Simulation summary

wolframite indium orthotantalate / DFT-r2SCAN / root-mean-square displacement of oxygen atoms along a at 298 K: 0.077 Å / rms displacement u_rms of O along [010] at T = 298 K: 0.077 Å / u_rms of O along c at 298 K: 0.075 Å
Sr2PtSbO6 in C2/m / DFT-r2SCAN / root-mean-square displacement of antimony atoms along a at 298 K: 0.065 Å / rms displacement u_rms of Sb along [010] at T = 298 K: 0.059 Å / u_rms of Sb along c at 298 K: 0.065 Å / root-mean-square displacement of oxygen atoms along a at 298 K: 0.089 Å / rms displacement u_rms of O along [010] at T = 298 K: 0.092 Å / u_rms of O along c at 298 K: 0.092 Å
NiAgF₃ in Pnma, #62 / r2SCAN+U / root-mean-square displacement of silver atoms along a at 298 K: 0.126 Å / rms displacement u_rms of Ag along [010] at T = 298 K: 0.120 Å / u_rms of Ag along c at 298 K: 0.116 Å / root-mean-square displacement of nickel atoms along a at 298 K: 0.079 Å / rms displacement u_rms of Ni along [010] at T = 298 K: 0.079 Å / u_rms of Ni along c at 298 K: 0.078 Å
KBaB5O9 in P21/c / DFT-r2SCAN / root-mean-square displacement of boron atoms along a at 298 K: 0.079 Å / rms displacement u_rms of B along [010] at T = 298 K: 0.097 Å / u_rms of B along c at 298 K: 0.092 Å / root-mean-square displacement of oxygen atoms along a at 298 K: 0.090 Å / rms displacement u_rms of O along [010] at T = 298 K: 0.119 Å / u_rms of O along c at 298 K: 0.103 Å
melilite-type Be₂Gd₂GeO₇ / DFT-r2SCAN / u_rms of Gd along c at 298 K: 0.067 Å / root-mean-square displacement of gadolinium perpendicular to the c axis at 298 K: 0.063 Å / u_rms of Be along c at 298 K: 0.068 Å / root-mean-square displacement of beryllium perpendicular to the c axis at 298 K: 0.073 Å / u_rms of Ge along c at 298 K: 0.058 Å / root-mean-square displacement of germanium perpendicular to the c axis at 298 K: 0.056 Å
ordered CaTe₀.₈Se₀.₂ in Immm, #71 / r2SCAN+rVV10 / root-mean-square displacement of calcium atoms along a at 298 K: 0.106 Å / rms displacement u_rms of Ca along [010] at T = 298 K: 0.110 Å / u_rms of Ca along c at 298 K: 0.106 Å / root-mean-square displacement of tellurium atoms along a at 298 K: 0.098 Å / rms displacement u_rms of Te along [010] at T = 298 K: 0.096 Å / u_rms of Te along c at 298 K: 0.097 Å
monoclinic strontium monoaluminate / DFT-r2SCAN / root-mean-square displacement of strontium atoms along a at 298 K: 0.092 Å / rms displacement u_rms of Sr along [010] at T = 298 K: 0.092 Å / u_rms of Sr along c at 298 K: 0.089 Å / root-mean-square displacement of aluminum atoms along a at 298 K: 0.070 Å / rms displacement u_rms of Al along [010] at T = 298 K: 0.071 Å / u_rms of Al along c at 298 K: 0.075 Å
TiFe₃O₆ in P1, #1 / r2SCAN+U / root-mean-square displacement of oxygen atoms along a at 298 K: 0.071 Å / rms displacement u_rms of O along [010] at T = 298 K: 0.072 Å / u_rms of O along c at 298 K: 0.075 Å